Calculated properties

At the r²SCAN level, LaMnNiC2 (I-4m2) shows a ⟨q_Bader⟩(La) of 1.53 e, a ⟨q_Bader⟩(Mn) of 0.82 e, a ⟨q_Bader⟩(Ni) of 0.29 e and a ⟨q_Bader⟩(C) of -1.32 e.

According to r²SCAN, Pt3Cu3Al2 (Pmmm) has a ⟨q_Bader⟩(Pt) of -1.41 e, a ⟨q_Bader⟩(Cu) of 0.06 e and a ⟨q_Bader⟩(Al) of 2.03 e.

According to r²SCAN, rhombohedral Cs2Pt(IO3)6 (No. 148) has a ⟨q_Bader⟩(Cs) of 0.91 e, a ⟨q_Bader⟩(Pt) of 1.73 e, a ⟨q_Bader⟩(I) of 2.67 e and a ⟨q_Bader⟩(O) of -1.09 e.

At the r²SCAN level, Sc6Ge2BiTe3 (C2/m) shows a ⟨q_Bader⟩(Sc) of 1.59 e, a ⟨q_Bader⟩(Ge) of -1.99 e, a ⟨q_Bader⟩(Bi) of -1.53 e and a ⟨q_Bader⟩(Te) of -1.34 e.